| compound | symmetry | case | theory | remark | result |
|---|---|---|---|---|---|
| amorphous indium gallium oxide with an atomic In:Ga ratio of 1:2 | - | In atom (bonded to 6 O; to 5 O without the defect; 2.96 Å from the defect) at interstitial H (charge -1; as a hydroxyl; nearest metals In at 2.5 Å, In at 2.5 Å, Ga at 2.5 Å, Ga at 2.6 Å and In at 2.6 Å) | LAK on r2SCAN geometries | such values missed their lab check, which had only other elements; a learned potential made the glass; metals trap two of the electrons, and in HSE06 such forms are almost never as stable as charge +1 | ¹¹⁵In nuclear quadrupole coupling constant (C_Q) -224 MHz |
| pristine (100) face of MgO | - | ordered monolayer of the carboxylic acid C5H10O2 (R-COOH → RCOO* + H*, R = butyl, H* on a surface anion), 4.55 molecules/nm², 2 per cell | rev-vdW-DF2 | this kind of calculation missed its lab check | monolayer thickness (top atom of the uncoated surface to top atom of the molecules, excluding H) 6.7 Å |
| monoclinic HfO2 | P21/c | S on O's site next to interstitial H, on the O site with 3 Hf neighbours at a mean 2.08 Å, net spin 1 μB at charge +2 and 0 μB at charge +1 | DFT-HSE06 | it has rearranged away from the named sites; one charge is never the lowest (negative U) | generalised configuration coordinate offset ΔQ between the +2 and +1 charge states 2.94 amu^½ Å; maximum atomic displacement between charge states +2 and +1 0.28 Å |
| ScBr3 + SiCl(CH3)3 → ScBr2Cl + SiBr(CH3)3 ligand-exchange transition state in the gas phase | - | reaction path with 2S+1 = 1 | ωB97X-D3(BJ) | - | r_Si–Br (forming bond) 2.83 Å; MBO(Si···Br) for the bond being formed 0.36 |